single Cr atom on suspended 1H-MoS2 monolayer with a nearest opposite-face pair of S vacancies at 2% biaxial tension by RPBE on r2SCAN+rVV10 geometries (remark: the same calculation in r2SCAN+rVV10 missed its lab check; the top is a crossing of two electronic states) => saddle-point energy for passing through, measured from the free-atom limit -0.26 eV, transition-state energy for passing through the sheet, relative to an adatom on the pristine sheet 0.59 eV
reaction Al(N(CH3)2)Cl* → AlCl* + N(CH3)2* on Al/Cu-terminated θ-CuAl2(101) by rev-vdW-DF2 => Al–N distance in the transition state, breaking bond 3.06 Å, imaginary frequency of the transition state (magnitude, rigid slab) 14 cm-1, net QTAIM charge on the adsorbate in the transition state -0.49 e, ZPE(TS) − ZPE(reactant state) -0.05 eV
GaN(0001) (0.75 ML NH2 and 0.25 ML NH3 filling the Ga top sites) + 5.7 HF adsorbed per nm², removal of one surface atom as NH3(g), 1.05 nm² cell by RPBE//r2SCAN+rVV10 (remark: not checked against measurements; an upper bound; the polar slab has an unscreened field) => removal energy at the easiest site found, with any ligands taken from the surface 0.08 eV
a free-standing (10-10) film of 6 cation layers cut from wurtzite (P63mc) AlN, 3×2 cell, bare, doped with 1 Ga for Al per 92 Å² cell, dopants in the outermost cation layer by one-shot HSE06 on r2SCAN+rVV10 orbitals and geometries (remark: not checked against measurements) => solution energy (taking up wurtzite GaN and giving off wurtzite AlN) -0.319 eV per Ga
amorphous InGaZnO4 generated with a cooling rate of 3 K/ps, H atom (of a hydroxyl; nearest O at 1.022 and 1.54 Å; its O has Ga at 1.90 Å (which has 4 O), Zn at 2.03 Å (4 O), Zn at 2.15 Å (5 O)) at interstitial H (charge -1; as a hydroxyl; nearest metals Ga at 2.3 Å, Zn at 2.4 Å, Zn at 2.5 Å, Zn at 2.6 Å and In at 2.6 Å) by r2SCAN (remark: such values missed their lab check, which had only other elements; a learned potential made the glass; it may ionize in a larger cell; metals trap two of the electrons, and in HSE06 such forms are almost never as stable as charge +1) => ²H C_Q 0.142 MHz, asymmetry ηQ of the quadrupole coupling tensor 0.14
MgO (magnesium oxide), Ag on the Mg site (Ag_Mg), net spin 2 μB at charge +1 and 1 μB at charge 0 by HISS (remark: this method missed its lab check) => transition level ε(+1/0) measured from the VBM 2.02 eV, transition level ε(+1/0) measured down from the CBM 5.79 eV
unsupported w-ZnO(0001) film (P6_3mc, 6 cation layers), 2×2 cell, with 1 × (OH⁻ added on the positive face and H⁺ added on the negative face) per 36 Å² cell by PBEsol on r2SCAN+rVV10 geometries (remark: not checked against measurements; unsure, as the film's gap is nearly or fully closed in r2SCAN+rVV10; includes the effect of the field from its faces' net charge) => slab energy in excess of the bulk crystal and free H2O at 0 K, divided by the total area of both surfaces 0.940 J/m2, ΔE vs. bulk WZ (P63mc) + free H2O at 0 K 176.8 meV per cation
fluorinated m-HfO2(-111) at a coverage of 18.3 F atoms nm⁻², C atom (bonded to 2 H, C and Zn; C-C 1.53 Å, C-Zn 1.92 Å) of intact adsorbed ZnEt2, coverage 0.76 per nm² by r2SCAN on r2SCAN+rVV10 geometries (remark: the surface is metastable, as it has a lower form; a bond of the surface opens) => ground-state Bader charge of C -0.31 e, net Bader charge of the core-ionized carbon atom, core-hole charge included -1.14 e, extra electrons in the adsorbate's Bader volumes with the core hole relative to the ground state (overestimate of charge transfer) 0.08
gaseous Hf(PH2)I3 by ωB97X-D3(BJ) => electric dipole moment 0.40 D
Ni(CO)4(a) → Ni(CO)3(a) + CO(a) on Si-terminated NiSi2(111) with 2.6 adsorbed N(CH3)2 per nm², 1.15 nm² cell by r2SCAN+rVV10//rev-vdW-DF2 (remark: the same calculation in rev-vdW-DF2 missed its lab check on clean surfaces' barriers) => Ea,app (from the gas-phase reactant) 0.25 eV
reactant complex of the gas-phase protolysis MoH2(EtCp)2 + HCOOH → MoH2(EtCp)(HCOO) + EtCpH, singlet; EtCpH: 1-ethylcyclopentadiene by ωB97X-D3(BJ) => molybdenum–carbon distance for the bond that the reaction cleaves 2.23 Å, Mayer bond order for the molybdenum–carbon bond that undergoes cleavage in the reaction 2.41, hydrogen–oxygen distance for the bond that the reaction cleaves 1.00 Å, Mayer bond order for the hydrogen–oxygen bond that undergoes cleavage in the reaction 0.86, Mo–O separation for the bond created by the reaction 3.66 Å, Mo-O Mayer bond order (bond formed by the reaction) 0.00
gaseous Rh(OMe)2, name: dimethoxorhodium by binary-encounter-Bethe (BEB) theory on G0W0 levels//ωB97X-D3(BJ) (remark: not checked against measurements) => total electron-impact ionization cross section at 70 eV 16.0 Å², total electron-impact ionization cross section at 100 eV 15.9 Å², total electron-impact ionization cross section at 200 eV 13.2 Å², total electron-impact ionization cross section at 500 eV 8.03 Å², total electron-impact ionization cross section at 1000 eV 4.94 Å²